compound; symmetry; case; theory; remark; result
Ti2NbV2Fe; C2/m; (100) in-plane biaxial strain of -4.5%; PET-OMat-S (machine-learned potential); -; "energy relative to the unstrained structure 46.58 meV atom⁻¹; ⟨σ_∥⟩ (tension positive) -11.55 GPa"
cubic MgO2; -; biaxially strained by -3% in the (001) plane, cell otherwise fixed; r2SCAN meta-GGA; -; "energy relative to the unstrained structure 21.66 meV atom⁻¹; ⟨σ_∥⟩ (tension positive) -12.59 GPa"
Sr4SnTe5; I4/mmm; -0.75% uniaxial strain along [001]; WC; -; "energy relative to the unstrained structure 0.587 meV atom⁻¹; uniaxial stress σ (positive in tension) -0.740 GPa"
CdZnSe2; P-4m2; -2% biaxial strain in the (001) plane; DFT-LDA; -; "energy relative to the unstrained structure 3.946 meV atom⁻¹; ⟨σ_∥⟩ (tension positive) -1.339 GPa"
omega-phase Ti; -; +1.2% strain applied along the [1-100] axis; GFN1-xTB (tight binding); -; "energy relative to the unstrained structure 1.692 meV atom⁻¹; uniaxial stress σ (positive in tension) 1.778 GPa"
MgBeCd4Se2Te4; C2; +1% uniaxial strain along [010]; PET-MAD-S 1.6 (machine-learned potential); -; "energy relative to the unstrained structure 0.283 meV atom⁻¹; uniaxial stress σ (positive in tension) 0.300 GPa"
Sc4TiO8; C2/m; +1.5% biaxial strain in the (010) plane, other dimensions held; rigid-ion Morse (force field); doubtful: it relaxed to a cell whose proportions differ from the given one's by over 8%; "energy relative to the unstrained structure 5.788 meV atom⁻¹; ⟨σ_∥⟩ (tension positive) 4.573 GPa"
Cd3In2GaP3Se3; Cm; (010) in-plane biaxial strain of -0.8%; DFT (PBEsol); -; "energy relative to the unstrained structure 1.148 meV atom⁻¹; ⟨σ_∥⟩ (tension positive) -0.901 GPa"
NaAlSe2; C2; +2.4% strain applied along the [010] axis; r2SCAN meta-GGA; -; "energy relative to the unstrained structure 1.311 meV atom⁻¹; uniaxial stress σ (positive in tension) 0.467 GPa"
Fe2Al3Ga; C2; (001) in-plane biaxial strain of -1%; DFT (PBEsol); -; "energy relative to the unstrained structure 2.636 meV atom⁻¹; ⟨σ_∥⟩ (tension positive) -3.449 GPa"
InAl2B2As5; R3m; +1.12% shear deformation between [11-20] and [0001]; DFT (PBEsol); -; "energy relative to the unstrained structure 0.281 meV atom⁻¹; shear stress 0.401 GPa"
HfS2; R-3m; -0.5% strain applied along the [0001] axis; vdW-DF-C09; -; "energy relative to the unstrained structure 0.063 meV atom⁻¹; uniaxial stress σ (positive in tension) -0.207 GPa"